crystal, symmetry, theory, remark, lowest optical phonon at the zone centre (negative if imaginary) [cm⁻¹]
monoclinic In3Pt2Y2, C2/m, PET-OMAD-S (machine-learned potential), -, 76.26
tetragonal FeMn4Ni4Pt, P4mm, PET-OMat-S (machine-learned potential), doubtful: it relaxed to a cell whose proportions differ from the given one's by over 8%, 64.06
Ir2PtGe4, C2/m, PET-OMat-S (machine-learned potential), -, 80.82
monoclinic Cu3Ni8, C2/m, MACE-MPA-0 (machine-learned potential), -, 99.18
tetragonal Mg4Zn5Zr, P4/mmm, PBEsol, -, 63.28
orthorhombic O4SbTl, Cmmm, MACE-MPA-0 (machine-learned potential), -, 73.29
monoclinic ordered Mg0.5Cd0.5S0.5Se0.5, Pm, PBEsol, -, 43.92
tetragonal AlAu2La2, P4/mbm, SevenNet-l3i5 (machine-learned potential), doubtful: it relaxed to a cell whose proportions differ from the given one's by over 8%, 24.52